LDA predicts that a sheet of ZrTiSn2S8 (+1.5% biaxial strain in its plane) has a WF of 6.61 eV.
PBE predicts that a two-dimensional crystal of GeRhSnTe6V (remark: doubtful) has a WF of 4.76 eV.